DFT results

formula & case & theory & shortest Ni-Si distance from the solute [Å] & shortest Ni-W distance from the solute [Å] & Bader charge of the Ni solute [e] & Hirshfeld magnetic moment of the Ni solute [μB] & Voronoi volume of the Ni solute [Å³] \\
\hline
Ni substituting for Si at the (114)[1-10] symmetric tilt grain boundary in C11b WSi2 & most stable site, one solute atom per 0.82 nm² & r2SCAN & 2.20 & 2.59 & -0.68 & 0.00 & 12.5 \\